- diffusion of cadmium atoms along the Σ9 coincidence-site-lattice symmetric tilt boundary (221)[1-10] in fcc copper: DFT-PBEsol (remark: the same calculation in r2SCAN missed its lab check) Cd_Cu–V_Cu pair migration barrier along [1-10] 0.79 eV, Cd_Cu–V_Cu pair migration barrier along [11-4] 1.31 eV, cadmium interstitial or interstitialcy migration barrier in the [1-10] direction 0.55 eV